DFT results

HSE06 predicts that Ga(HF2)F2 (space group C2/c) has a calculated electronic band gap of 8.2 eV.